First-principles data

We ran PBE on YScO3 in Pm-3m, #221 and found that its ΔH_f is -3.07 eV atom⁻¹. When Mg3Cd2ZnSe6 in P1, #1 (ordered P1 structure with 60% unlike-atom pairs) is calculated with LDA (remark: doubtful: it includes the strain energy of another functional's geometry), the ΔH_f is -0.90 eV atom⁻¹.